First-principles data

Compound  Space group  Method  Result
Ti$_{2}$Mn$_{2}$RhIrSi$_{2}$  P$\bar{4}$m2, No. 115  r2SCAN  nearest-neighbour Ti–Mn distance 2.53 Å; nearest-neighbour Ti–Rh distance 2.53 Å; nearest-neighbour Ir–Si distance 2.54 Å; nearest-neighbour Mn–Si distance 2.54 Å
Y4SbAs2  Cmcm  r2SCAN+rVV10  nearest-neighbour Y–As distance 2.78 Å; nearest-neighbour Y–Sb distance 3.04 Å
V2PuPbO8  C2/m  r2SCAN+U  nearest-neighbour V–O distance 1.65 Å; nearest-neighbour Pu–O distance 2.20 Å; nearest-neighbour Pb–O distance 2.53 Å
Cs$_{2}$Ca$_{2}$P$_{6}$O$_{18}$·2H$_{2}$O  P2$_{1}$/c, No. 14  r2SCAN  nearest-neighbour H–O distance 0.97 Å; nearest-neighbour P–O distance 1.48 Å; nearest-neighbour Ca–O distance 2.26 Å; nearest-neighbour Cs–O distance 3.06 Å
RbSnCl3  Pnma  r2SCAN+rVV10  nearest-neighbour Sn–Cl distance 2.50 Å; nearest-neighbour Rb–Cl distance 3.26 Å
C$_{15}$H$_{20}$O$_{4}$  P2$_{1}$, No. 4  r2SCAN+rVV10  nearest-neighbour H–O distance 0.99 Å; nearest-neighbour C–H distance 1.09 Å; nearest-neighbour C–O distance 1.21 Å; C–C nearest-neighbor distance 1.34 Å
BaAg$_{2}$Al$_{3}$  C2/m, No. 12  r2SCAN  nearest-neighbour Ag–Al distance 2.60 Å; nearest-neighbour Ba–Ag distance 3.49 Å
CaGe2Br6  C2/m  r2SCAN+rVV10  nearest-neighbour Ge–Br distance 2.81 Å; nearest-neighbour Ca–Br distance 2.87 Å
Hf$_{2}$ZrAl$_{2}$  P4/mbm, No. 127  r2SCAN  Al–Al nearest-neighbor distance 2.59 Å; nearest-neighbour Hf–Al distance 2.78 Å; nearest-neighbour Zr–Al distance 3.05 Å
RaSrS$_{2}$  R$\bar{3}$m, No. 166  r2SCAN+rVV10  nearest-neighbour Sr–S distance 3.06 Å; nearest-neighbour Ra–S distance 3.25 Å
Ni$_{3}$RhPd  P$\bar{1}$, No. 2  r2SCAN  nearest-neighbour Ni–Rh distance 2.50 Å; Ni–Ni nearest-neighbor distance 2.51 Å; nearest-neighbour Ni–Pd distance 2.55 Å
Dy$_{5}$Ir$_{4}$Si$_{10}$  P4/mbm, No. 127  r2SCAN  Si–Si nearest-neighbor distance 2.37 Å; nearest-neighbour Ir–Si distance 2.38 Å; nearest-neighbour Dy–Si distance 2.88 Å
CrNpF$_{6}$  C2/m, No. 12  r2SCAN+U  nearest-neighbour Cr–F distance 1.91 Å; nearest-neighbour Np–F distance 2.32 Å
Pd$_{3}$Sn$_{2}$S$_{2}$  I2$_{1}$3, No. 199  r2SCAN  nearest-neighbour Pd–S distance 2.33 Å; nearest-neighbour Pd–Sn distance 2.69 Å
Cs$_{3}$W$_{2}$NCl$_{10}$  I4/mmm, No. 139  r2SCAN+U+rVV10  nearest-neighbour W–N distance 1.84 Å; nearest-neighbour W–Cl distance 2.37 Å; nearest-neighbour Cs–Cl distance 3.43 Å
Ba$_{2}$Pd$_{4}$CuSn$_{3}$  P$\bar{4}$m2, No. 115  r2SCAN  nearest-neighbour Pd–Cu distance 2.68 Å; nearest-neighbour Pd–Sn distance 2.68 Å; nearest-neighbour Ba–Cu distance 3.52 Å
HfPd6Au2  P42/mnm  r2SCAN  nearest-neighbour Hf–Pd distance 2.76 Å; nearest-neighbour Pd–Au distance 2.78 Å
LaRuGa$_{5}$  P4/mmm, No. 123  r2SCAN  nearest-neighbour Ru–Ga distance 2.56 Å; nearest-neighbour La–Ga distance 3.11 Å
Tl2CuCoF6  I4/mmm  r2SCAN+U  nearest-neighbour Cu–F distance 1.89 Å; nearest-neighbour Co–F distance 2.04 Å; nearest-neighbour Tl–F distance 2.90 Å
La$_{4}$YAu$_{5}$  P4/mmm, No. 123  r2SCAN  nearest-neighbour Y–Au distance 3.10 Å; nearest-neighbour La–Au distance 3.25 Å
Zn$_{2}$CoPoO$_{6}$  C2/c, No. 15  r2SCAN+U  nearest-neighbour Zn–O distance 1.93 Å; nearest-neighbour Po–O distance 2.04 Å; nearest-neighbour Co–O distance 2.05 Å
K2TlNiF6  R-3  r2SCAN+U  nearest-neighbour Ni–F distance 1.96 Å; nearest-neighbour Tl–F distance 2.19 Å; nearest-neighbour K–F distance 2.64 Å
WPt$_{2}$Au  P4/mmm, No. 123  r2SCAN  nearest-neighbour W–Pt distance 2.72 Å; Au–Au nearest-neighbor distance 2.82 Å
Sr$_{2}$Ag$_{3}$GaSn$_{4}$  P$\bar{4}$m2, No. 115  r2SCAN  nearest-neighbour Ag–Sn distance 2.71 Å; nearest-neighbour Ga–Sn distance 2.81 Å; nearest-neighbour Sr–Ag distance 3.49 Å
Zn2K2RbF7  I4/mmm  r2SCAN  nearest-neighbour Zn–F distance 2.00 Å; nearest-neighbour K–F distance 2.61 Å; nearest-neighbour Rb–F distance 2.88 Å
C$_{11}$H$_{7}$Cl$_{3}$N$_{2}$O  P$\bar{1}$, No. 2  r2SCAN+rVV10  nearest-neighbour H–N distance 1.01 Å; nearest-neighbour C–H distance 1.08 Å; nearest-neighbour C–N distance 1.16 Å; nearest-neighbour C–O distance 1.22 Å; C–C nearest-neighbor distance 1.38 Å; nearest-neighbour C–Cl distance 1.72 Å
Ti$_{2}$PtAs$_{2}$  P6$_{3}$/mmc, No. 194  r2SCAN  nearest-neighbour Pt–As distance 2.33 Å; nearest-neighbour Ti–As distance 2.65 Å
W2CoRh  P4/mmm  r2SCAN  nearest-neighbour W–Co distance 2.64 Å; Rh–Rh nearest-neighbor distance 2.72 Å
Sr$_{2}$Ti$_{2}$O$_{5}$  Cmmm, No. 65  r2SCAN+U  nearest-neighbour Ti–O distance 1.95 Å; nearest-neighbour Sr–O distance 2.62 Å
Ba$_{2}$NH  R$\bar{3}$m, No. 166  r2SCAN  nearest-neighbour Ba–N distance 2.76 Å; nearest-neighbour Ba–H distance 3.03 Å
Ba$_{2}$CuGa$_{5}$  Cmcm, No. 63  r2SCAN  nearest-neighbour Cu–Ga distance 2.47 Å; Ga–Ga nearest-neighbor distance 2.49 Å; nearest-neighbour Ba–Ga distance 3.42 Å
Zr3NiRhPtAl3  P-6  r2SCAN  nearest-neighbour Ni–Al distance 2.46 Å; nearest-neighbour Pt–Al distance 2.74 Å; nearest-neighbour Zr–Rh distance 2.74 Å